Computed values

PtNiCu2 (I-4m2) by EAM (force field) => G_H 59.72 GPa, aggregate Young's modulus Y (VRH) 161.1 GPa, single-crystal elastic constant C11 212.8 GPa, single-crystal elastic constant C12 148.3 GPa, single-crystal elastic constant C13 161.2 GPa, single-crystal elastic constant C33 236.6 GPa
I1 Rh1 Se1 (P21/m) by rev-vdW-DF2 => G_H 15.95 GPa, aggregate Young's modulus Y (VRH) 40.86 GPa, Poisson's ratio (Hill) 0.281
Pd2 Si2 Zr1 (I4/mmm) by PET-OMat-S (machine-learned potential) => G_H 56.57 GPa, aggregate Young's modulus Y (VRH) 151.6 GPa, Poisson's ratio (Hill) 0.340, polycrystalline P-wave velocity 5.581 km/s, v_t (polycrystal) 2.748 km/s, Θ_D (elastic) 364.8 K
C8 Si7 Sn1 (Pmm2) by PET-MAD-S 1.6 (machine-learned potential) => G_H 161.4 GPa, aggregate Young's modulus Y (VRH) 381.2 GPa, Poisson's ratio (Hill) 0.181, empirical-model Hv 24.38 GPa
Cu1 Sb1 Se1 (Pnma) by MACE-MPA-0 (machine-learned potential) => G_H 14.03 GPa, aggregate Young's modulus Y (VRH) 38.37 GPa, Poisson's ratio (Hill) 0.368, polycrystalline P-wave velocity 3.436 km/s, v_t (polycrystal) 1.571 km/s, Θ_D (elastic) 178.6 K
Co1 Mn1 Mo2 V2 (C2/m) by PET-OMat-S (machine-learned potential) => G_H 66.77 GPa, aggregate Young's modulus Y (VRH) 181.8 GPa, highest Γ-point phonon frequency of the simulation cell 388.1 cm-1, excess enthalpy over a mechanical mixture of R-3m Mo2Mn3Co and R-3m Mo2V3Co -39.48 meV per atom, Poisson's ratio (Hill) 0.361, polycrystalline P-wave velocity 5.998 km/s
Zr5Ni2 (C2/c) by SevenNet-0 (machine-learned potential) => G_H 9.63 GPa, aggregate Young's modulus Y (VRH) 28.05 GPa, Poisson's ratio (Hill) 0.456, polycrystalline P-wave velocity 4.187 km/s, v_t (polycrystal) 1.187 km/s, Θ_D (elastic) 148.7 K
Cd1 Ge2 N4 Zn1 (Pc) by SevenNet-0 (machine-learned potential) => G_H 69.39 GPa, aggregate Young's modulus Y (VRH) 180.1 GPa, highest Γ-point phonon frequency of the simulation cell 706.1 cm-1, excess enthalpy over a mechanical mixture of Pna21 ZnGeN2 and Pna21 CdGeN2 19.67 meV per atom, Poisson's ratio (Hill) 0.298, polycrystalline P-wave velocity 6.229 km/s